DFT results

r2SCAN predicts that an O atom (neighbours Ga at 1.87 Å (which has 4 O), Zn at 1.98 Å (4 O), In at 2.14 Å (5 O), Ga at 2.20 Å (5 O); 2.88 Å from the defect) at an O vacancy with one H 2.5 Å away (charge 0; as H on metal; the missing O was bonded to 3 In; the metals nearest to the vacant site are In at 2.1 Å, In at 2.1 Å, In at 2.2 Å, Zn at 2.9 Å and Ga at 3.5 Å) in amorphous InGaZnO4 cooled from the melt at 3 K/ps (remark: not checked against measurements; a learned potential made the glass; it may ionize in a larger cell; this form is never the stable one in HSE06) has an oxygen-17 isotropic hyperfine coupling (HFC) of -40.4 MHz, a smallest-magnitude principal value of the ¹⁷O hyperfine tensor of -34.8 MHz, a principal value of A(¹⁷O) with the second-largest magnitude of -34.9 MHz and a principal value of A(¹⁷O) with the largest magnitude of -51.5 MHz.